{"formula": "Fe5Co4Pd", "sg": "P4/mmm", "case": "biaxially strained by +1% in the (001) plane", "xc": "GGA-PBE", "volume [Å³/atom]": 12}
{"formula": "Hf4AlGa", "sg": "P4/mcc", "xc": "GGA-PBE", "volume [Å³/atom]": 20}
{"formula": "AlB2", "sg": "P6/mmm", "case": "biaxially strained by +1.5% in the (10-10) plane", "xc": "PET-OMAD-S (machine-learned potential)", "energy relative to the unstrained cell [meV/atom]": 5.445, "mean in-plane stress, positive in tension [GPa]": 6.482}
{"formula": "CrOsO6", "sg": "P4/mbm", "case": "(001) plane strained biaxially by +1%, remaining dimensions unchanged", "xc": "r²SCAN", "density of states within about 0.4 eV of the Fermi level [states/eV per atom]": 0.427, "energy relative to the unstrained cell [meV/atom]": 1.758, "mean in-plane stress, positive in tension [GPa]": 2.585}
{"formula": "Hf2ZrTiO8", "sg": "P-4m2", "case": "at 6 GPa", "xc": "HSE", "theoretical smallest direct gap [eV]": 3.802}
{"formula": "CdZn3S4", "sg": "P3m1", "case": "+2% biaxial strain in the (0001) plane", "xc": "PET-OMAD-S (machine-learned potential)", "volume [Å³/atom]": 21}
{"formula": "In3Li5O4", "sg": "C2/m", "xc": "GGA-PBE", "energy of formation [eV/atom]": -1.2}
{"formula": "BScN2", "sg": "P-4m2", "xc": "GGA-PBE", "mean electron mass [m_e]": 0.67}
{"formula": "La3Ni2B2N3", "sg": "I4/mmm", "case": "biaxially strained by +2.4% in the (001) plane", "xc": "r²SCAN", "strain normal to the (001) plane [%]": -1.862}
{"formula": "Ni4AgCuSn2", "sg": "P4/mmm", "case": "+1% uniaxial strain along [100]", "xc": "GGA-PBEsol", "theoretical band gap [eV]": 0.0}
{"formula": "Ga3AlN4", "sg": "P-43m", "case": "+3% biaxial strain in the (110) plane", "xc": "TASK", "theoretical band gap [eV]": 3.2, "measured": "Al0.25Ga0.75N (alloy, amorphous): optical gap = 4.1 eV (film, from transmission cutoff near 300 nm, UV-visible transmission)"}
{"formula": "Ga4TeSe2S", "case": "sheet", "xc": "PBE+D4", "hole mass (harmonic mean over directions) [m_e]": 0.209}